First-principles data

clean TiN(100), reaction HfCp2Cl2 → C10H9Cl2Hf* + H* (by C-H scission, with the H going to the surface's N; HfCp2Cl2 = dichlorobis(cyclopentadienyl)hafnium), cell footprint 1.16 nm² by r2SCAN+rVV10 → dTS(H–N) of the bond formed in the reaction 1.33 Å, dTS(C–H) of the bond cleaved in the reaction 1.37 Å, lower bound on the imaginary frequency of the transition state 1240 cm-1
Σ21 (4-21)[11-2] symmetric tilt grain boundary in bcc W by LAK + Landauer transport (remark: the same calculation in r2SCAN missed its lab check) → specific resistance 1.64 fΩ m², average electron reflection coefficient 54.9 %, Landauer conductance per unit cross-sectional area 0.3341 ×10¹⁵ S/m²
first transition state in the aqueous cleavage of the Si-Cl bond of Si(OSiH3)2(OH)-Cl (a cluster model of SiO2 with leftover Cl) by HF, 3 further explicit waters, etchant at 1 mol/L, associative path; at this point: Si-F forms and 2 H transfers by ωB97M-V/SMD//B3LYP-D4 → Si–Cl(leaving group) Wiberg bond index 0.73, IAO partial charge of the central Si 1.77 e, intrinsic atomic orbital (IAO) charge of the departing chlorine -0.44 e, Wiberg index of the developing Si···F bond 0.19
Si(100)-2×1:H, with a single H on every dimer atom, reaction [C4H9O3P]H* + Hf(NMe2)4 → [C4H9O3P]Hf(NMe2)3* + HNMe2 (Hf(NMe2)4 = tetrakis(dimethylamido)hafnium) at a full inhibitor layer of butylphosphonic acid (bound by BuPO3H2 + H* → PC4H10O3* + H2; 5.1 per nm²), cell footprint 1.18 nm² by rev-vdW-DF2//r2SCAN+rVV10 (remark: not checked against measurements; from a constrained structure, not a true saddle) → energy of the transition state with respect to the separated reactants 3.91 eV, transition-state energy relative to the adsorbed state 4.53 eV
short-circuited Ru(0001)/Hf0.5Zr0.5O2(111)/Ru(0001) capacitor with a polar Pca2_1 film, 6 cation planes thick, ordered alloy, at -2% biaxial strain, hcp Ru strained to fit the film, abrupt single-domain model, polarization counted from cubic fluorite by RPBE on r2SCAN+rVV10 geometries (remark: not checked against measurements) → out-of-plane electric field Ez inside the film (negative if antiparallel to P) 1.4 MV/cm
amorphous indium gallium zinc oxide with an atomic ratio of In:Ga:Zn = 1:3:2, O atom (neighbours Zn at 2.00 Å (which has 5 O), Ga at 2.00 Å (5 O), Zn at 2.01 Å (4 O), Zn at 2.04 Å (5 O)), lower-energy rearrangement of defect-free quenched sample 4, with a broadening of 1 eV, photon energies calibrated to the peak measured for ZnO by r2SCAN with half a core hole (remark: not checked against measurements; a learned potential made the glass) → maximum cross-section σ_max of the 1st of 3 O K-edge absorption peaks 0.99 Mb, oxygen K-edge photoabsorption cross section at peak 2 of 3 0.86 Mb, O K-edge absorption cross section at the 3rd of 3 peaks 1.23 Mb
wurtzite AlN with B on 16.7% of the cation sites, (0001) film at -2% biaxial strain, one quasi-random Al40B8N48 cell, single domain by DFT (r2SCAN) (remark: the same calculation in r2SCAN+rVV10 missed its lab check; linear only in small strains; functionals disagree widely) → d33,eff of a clamped film along the film normal -1.61 pm/V
the reaction CH3NCH2* → CH3NCH* + H* on Si-terminated MnP-type RhSi(011) (axes b < a < c) by rev-vdW-DF2 → carbon-hydrogen distance in the activated complex (bond being broken) 1.49 Å, ν‡ (magnitude of the imaginary frequency, fixed slab) 935 cm-1, transition-state net Bader charge of the adsorbate -0.99 e, ΔZPE‡ (forward) -0.15 eV
monoclinic HfO2, phosphorus atom occupying an oxygen lattice site (P_O), 3-fold Hf-coordinated O site, mean distance 2.08 Å, total magnetic moment 0 μB for q = +5 and 1 μB for q = +4, metastable configuration for q = +4 by DD-r2SCAN (remark: it has rearranged away from the named sites; one charge is never the lowest (negative U); such values missed their lab check) → 0 K emission peak width (FWHM) for capture of a CBM electron by the +5 charge state 0.46 eV
substitutional defect Zn_Mo in an unsupported 2H-MoSe2 sheet one monolayer thick by hybrid DFT (HSE06) (remark: a lower bound, as the guest's own compounds aren't counted; not checked against measurements) → formation energy E_f of the neutral defect in the Mo-rich limit, relative to hcp Zn 4.84 eV, formation energy E_f of the neutral defect in the Se-rich limit, relative to hcp Zn 2.53 eV
a-InGaZnO4 (cooling rate 3 K/ps), Ga atom (bonded to 4 O; 3.52 Å from the defect) at an O vacancy holding two H (charge +2; as one H on metal and a hydroxyl; the missing O was bonded to 2 In and 1 Zn; nearest metals In at 2.1 Å, Zn at 2.1 Å, In at 2.2 Å, Ga at 2.9 Å and Zn at 3.4 Å) by HSE06 on r2SCAN geometries (remark: such values missed their lab check; a learned potential made the glass) → quadrupole interaction constant C_Q of the ⁷¹Ga nucleus 19.7 MHz
SiO2 on Si0.75Ge0.25(001) pseudomorphic to Si, Si dangling bond (backed by two Si and one Ge, a model of the Pb1 centre) near the interface, 1.0 Å into the Si0.75Ge0.25 from interface 1, total charge 0, reaction: Si• + HF → Si-F + H by HISS (remark: one path at one site in one model; a route with other bond changes is lower; an end point may not be fully relaxed; more than one step, with one saddle converged; not checked against measurements) → transition-state energy, ETS, with the bare neutral dangling bond and HF in the gas phase as the energy zero 1.98 eV
coherent rutile TiO2/GeO2 multilayer with periodic (100) stacking, alternating 3 and 1 cation planes, zero stress, space group P2/m, ideal rutile axes by r2SCAN+rVV10 (remark: this method missed its lab check; undoped rutile TiO2 comes out much too soft) → soft TO mode frequency for E ∥ a 188 cm-1, soft-mode frequency (E ∥ b) 188 cm-1, frequency of the soft mode polarized along c 88 cm-1, soft-mode fraction of the ionic dielectric constant along a 0.16, soft-mode fraction of the ionic dielectric constant along b 0.51, soft-mode fraction of the ionic dielectric constant along c 0.28
pristine (0001) facet of h-La2O3, reaction La* + Hhfac(g) → La(hfac)* + H* (on O) at a top La atom (originally bonded to 6 O), simulation cell with a 1.20 nm² cross-section parallel to the surface by rev-vdW-DF2//r2SCAN+rVV10 (remark: not checked against measurements) → reaction energy ΔE for taking up the ligand -1.91 eV
nucleophilic cleavage by F⁻ of the Si–N bond in the Si(OH)3-NHSiH3 cluster model of Si3N4 in aqueous media, no further explicit waters, etchant at 1 mol/L, an alternative to the lowest path found, associative path by PBE0-D3(BJ)/SMD//B3LYP-D4 (remark: this method missed its lab check; with so few waters the separated reactants lie too high, so the etchant seems too reactive; ωB97M-V's Si-N barriers are far below those from measured etch rates) → Gibbs free energy barrier at 25 °C (largest rise from the reactants or any preceding minimum) 100.8 kJ/mol
cubic Al (#225), N atoms dispersed at random in the lattice interstices, 2.9 defects per 100 lattice sites by DFT (PBEsol) → shortest N–N distance 2.89 Å, closest N···Al contact 1.86 Å, shortest Al–Al distance 2.70 Å
gas-phase oxidative addition MoCp(CO)(NO) + HI → MoHCpI(CO)(NO) by ωB97X-V → Hirshfeld atomic charge on molybdenum in reactant 1 0.43 e
amorphous indium gallium zinc oxide with an atomic ratio of In:Ga:Zn = 10:1:1, Zn atom (bonded to 4 O; 3.20 Å from the defect) at an O vacancy holding one H (charge +1; as H on metal; the missing O was bonded to 3 In; nearest metals In at 2.1 Å, In at 2.3 Å, In at 2.4 Å, In at 2.9 Å and Zn at 3.2 Å) by DFT (r2SCAN) (remark: not checked against measurements; a learned potential made the glass; without the cell's charged background, about 0.2 eV higher per unit of positive charge; with the core hole its sign may differ) → initial-state zinc 1s core-electron binding energy minus its mean value in the film without defects 0.21 eV, initial-state Zn 1s core-level binding energy shift relative to the same atom in the defect-free structure -0.05 eV
gas-phase dissociative ionization e⁻ + CH2SiMe3 → CH3Si(CH)(CH3)2⁺ (rearranged) + H + 2 e⁻, parent molecule: trimethylsilylmethyl radical by B2GP-PLYP-D3(BJ)//ωB97X-D3(BJ) (remark: not checked against measurements) → thermochemical threshold at 0 K 10.05 eV
C3H3O4 monoanion in an aqueous medium, singlet, closed by a hydrogen bond from an acidic OH to another of its oxygens, protonated at carboxyl O; ligand, in any protonation state: malonate by B3LYP-D4/C-PCM with no outer waters → highest harmonic vibrational frequency 3117 cm-1
F on O's site in amorphous In-Ga-Zn oxide (In:Ga:Zn = 1:1:4), Fermi level at the conduction band minimum, against ½F2 and ½O2 by hybrid DFT (HSE06) (remark: a learned potential made the glass; not checked against measurements) → site-to-site standard deviation of the formation energy in charge state +1 0.30 eV
sinoite (N2OSi2), pair made of oxygen on the nitrogen site and a vacancy on the silicon sublattice (O_N–V_Si), charge -2, spin 1/2, about C1 symmetry, nucleus: Si with 1 O at 1.63 Å and 3 N at 1.66 to 1.73 Å, 1.66 Å from the atom with the most spin by PBEsol on HSE06 geometries (remark: the isotropic part lacks core polarization) → ²⁹Si isotropic hf coupling (Axx + Ayy + Azz)/3 16.8 MHz, ²⁹Si anisotropic hyperfine parameter b (with A∥ = a + 2b) -1.61 MHz
the reaction Ta(NH3)Br2* → Ta(NH2)Br2* + H* on N-terminated ε-TaN(10-11) by rev-vdW-DF2 (remark: this method missed its lab check) → activation barrier relative to the adsorbed reactant 0.93 eV
tetragonal P42/nmc ZrO2 with La substituting 12.5% of the cation sites and charge-compensating vacancies on 3.12% of the O sites, zero external stress, random alloy modelled by one Zr28La4O62 SQS by r2SCAN+rVV10 → calculated density 6.133 g/cm^3, effective frequency of the polar phonons 221 cm-1
alpha-Al2O3 (#167), copper atom occupying an aluminum lattice site (Cu_Al), charge +1, spin 1/2, about C1 symmetry, nucleus: Cu with 6 O at 1.86 to 1.99 Å, part of the defect and with the most spin by PBEsol on HSE06 geometries → atomic spin population (Voronoi partitioning) 0.408 electrons
AlN(10-10), with one NH2 on each top Al and one H on each top N, after adsorbing 1.1 HCl per nm², removal of one surface atom as NH3(g), simulation cell with a 0.93 nm² cross-section parallel to the surface by rev-vdW-DF2//r2SCAN+rVV10 (remark: not checked against measurements; an upper bound) → removal energy at the easiest site found, with any ligands taken from the surface 0.58 eV
gaseous GaMe3(NH3), name: amminetrimethylgallium by CCSD(T)//ωB97X-D3(BJ) (remark: not checked against measurements; the ion is at best metastable; a dipole-bound anion wouldn't show in this basis) → AEA to a weakly bound anionic complex of fragments -0.62 eV
In-doped wurtzite GaN with In on 16.7% of cation sites, (0001) film, -1% biaxial strain, one Ga40In8N48 SQS, single-domain by DFT (PBEsol) (remark: not checked against measurements) → piezoelectric stress coefficient e33 0.72 C m⁻², piezoelectric stress coefficient e31 -0.56 C m⁻², piezoelectric stress coefficient e15 -0.37 C m⁻², effective thin-film piezoelectric coefficient e31,f -0.76 C m⁻²
Zr_Hf at the 180° domain wall on (010) in polar orthorhombic HfO2 (space group Pca2_1), with the tetragonal pattern reversed and the polar layers in register, which is locally Pbca, at -2% biaxial strain across the polar axis, charge 0, defect at (0, 0, 0) of the non-polar parent's cell, one defect per 52 Å² of wall by r2SCAN+rVV10 → shortest Zr bond length at the most stable site at the domain wall 2.02 Å, net atomic charge of Zr from Bader analysis, most stable site at the DW 2.69 e, distance from Zr to its nearest bonded neighbour in the preferred domain 2.01 Å, QB(Zr), lower-energy domain 2.69 e
Zn(C2H5)(hfac) on Rh(111), hfac: hexafluoroacetylacetonate by detailed balance with unit sticking on optB88-vdW//rev-vdW-DF2 (remark: the same calculation in rev-vdW-DF2 missed its lab check on binding energies) → lg(k_des/s⁻¹) at T = 200 °C -8.7, lg(k_des/s⁻¹) at T = 300 °C -3.7, lg(k_des/s⁻¹) at T = 400 °C -0.3
perovskite phase of PbTiO3, P4mm, stress-free, axes apc ≤ bpc ≤ cpc by DFT (PBEsol) (remark: functionals give different forms of the perovskite cell) → a-axis length 3.861 Å, lattice parameter b 3.861 Å, lattice parameter c 4.264 Å, V per formula unit 63.56 Å³
adlayer of CH3C on the Si-terminated (110) surface of Mo5Si3, 1.01 nm² of surface per periodic cell by optB88-vdW//rev-vdW-DF2 (remark: not checked against measurements) → adlayer formation energy per adsorbate at 9.9/nm², with gaseous CH4 and H2 as reference states 2.17 eV